First-principles data

[r²SCAN+rVV10] ordered Ga0.5Al0.5Te (space group R3m, rhombohedral): E_form = -0.44 eV/atom
[r2SCAN] YHfSn (space group P4/nmm, tetragonal): E_form = -0.63 eV/atom
[r2SCAN] Zr32O9N27 (space group P3m1, trigonal): E_form = -2.23 eV/atom
[r2SCAN] Ta2C (space group Pbcn, orthorhombic): E_form = -0.65 eV/atom; vs observed: Ta2C (P-3m1): formation enthalpy -210 kJ/mol (298.15 K)
[r²SCAN+U] NiO(OH)2 (space group P212121): E_form = -0.84 eV/atom
[r2SCAN] LiTb2Ni2 (space group P4/mbm, tetragonal): E_form = -0.26 eV/atom
[r²SCAN+U+rVV10] Cu2Si3O7 (space group Cmc2_1, orthorhombic): E_form = -2.37 eV/atom
[r²SCAN+rVV10] Ba4Bi2Te (space group I-42d): E_form = -1.49 eV/atom
[r²SCAN+rVV10] CsAuC8 (space group Pmmm, orthorhombic): E_form = 0.00 eV/atom
[r²SCANh] Tl2Cd27Be6S35 (space group P1, triclinic): E_form = -0.84 eV/atom
[r²SCAN+rVV10] NaLi3TiTeSe3 (space group Pnma), no spin: E_form = -1.27 eV/atom
[r2SCAN] Y3NiSb3 (space group P3m1, trigonal): E_form = -1.21 eV/atom